Computed values

Within rev-vdW-DF2, SiH3SiHSiH3 adsorbed on Ru/Si-terminated CsCl-type RuSi(110) precovered with 12.3 F per nm² (0.97 nm² cell) (remark: the surface itself rearranges; the layer rearranges into a lower form than its reference; an adsorbed state may be short-lived; the layer has a lower arrangement that the search missed; may include a further rebuilding of the surface) is found to have a closest Si(ads)–Ru(surf) contact of 2.47 angstrom, a closest H(ads)–Ru(surf) contact of 1.70 angstrom, a largest Si-H bond length inside the adsorbate of 1.78 angstrom and a d_max(Si-Si) within the adsorbate of 2.40 angstrom.